Formula	Space group	Case	Method	Remark	Surface energy [J/m2]
V2ReC	P63/mmc	(10-12) surface	DFT-r2SCAN	perhaps lowered by a distortion	2.78